Simulation summary

compound	system	theory	net magnetic moment μ [Bohr magnetons per atom]
L10 CoNi (110) surface	6.9 Å thick layer	DFT (r2SCAN)	1.3